Simulation summary

## AcFeN3 in C2/m, #12
r2SCAN results
m_e* along b: 2.1 mₑ
electron effective mass at 2° from [10−1]: 2.9 mₑ
electron effective mass at 20° from [101]: 3.7 mₑ

## Tm3U2O10 in C2/m
r2SCAN+U results
total magnetization excluding 4f moments: 1 μB per formula unit
magnetisation excluding the 4f contribution: 0.064 T

## RbKCaCl4 in I4mm
HSE06 results
calculated energy band gap: 6.2 eV

## La3Ni2Sn3 in Cmcm, #63
r2SCAN results
reflectance at 450 nm: 49 %
reflectance at 550 nm: 47 %
reflectance at 633 nm: 48 %
reflectance at 650 nm: 48 %

## NaMn(AsO4)(CO3) in P21, #4
r2SCAN+U results
separation of the two highest valence bands in the VBM spin channel: 0.00 eV

## CsKMn2Br6 in C2/c, #15
r2SCAN+U+rVV10 results
average Bader volume of Cs: 39.5 Å3
average Bader volume of K: 21.1 Å3
average Bader volume of Mn: 15.4 Å3
average Bader volume of Br: 44.0 Å3

## LaYMo2O8 in I-4, #82
r2SCAN+U results
density: 5.70 g/cm3

## CaAg2Zn in Pnma, #62
r2SCAN results
enthalpy of formation: -0.3 eV per atom

## Mg3Ti2O7 in Cmc21, #36
r2SCAN results
calculated smallest direct gap: 3.35 eV

## C14H12Br2N2Pb in C2/c, #15
r2SCAN+rVV10 results
density: 2.59 g/cm3

## ZrPdSn in Pnma, #62
HSE06 results
calculated energy band gap: 0.0 eV

## ScAu3 in Pmmn, #59
r2SCAN results
calculated E_g (with SOC): 0.00 eV

## C10H32CoN6O16S2 in P-1, #2
r2SCAN+U+rVV10 results
net magnetic moment μ: 0.0 μB per atom

## CsBiSn2Br8 in P-1, #2
r2SCAN+rVV10 results
average Bader volume of Cs: 39.3 Å3
average Bader volume of Bi: 22.3 Å3
average Bader volume of Sn: 27.4 Å3
average Bader volume of Br: 38.6 Å3

## AuRu2O3F6 in Cm, #8
r2SCAN results
magnitude of m_s(Au) with SOC: 0.50 μB
total m_s (with SOC): 0.94 μB per formula unit

## Cs2CaZnAs2 in Ibam, #72
r2SCAN+rVV10 results
enthalpy of formation: -0.8 eV per atom